Simulation summary

| formula | symmetry | system | theory | result |
|---|---|---|---|---|
| MgW2CoP4 | P-6m2 | - | r²SCAN+rVV10 | density 8.22 g/cm³; energy above competing phases 17 meV/atom; cohesive energy 5.26 eV/atom; states at Fermi level 0.14 per eV per atom |
| Sr2RuH6 | Fm-3m | reaction: release_H2 | the RPA on a reaction (on r²SCAN's orbitals) | energy to give off H2 by the RPA 1.88 eV per molecule |
| Cr2SiOSe4 | R3m | - | r²SCAN+rVV10 | volume 21 Å³ per atom |
| ZnNiO2 | I41/amd | - | DFT-HSE06 | formation energy -1.4 eV per atom |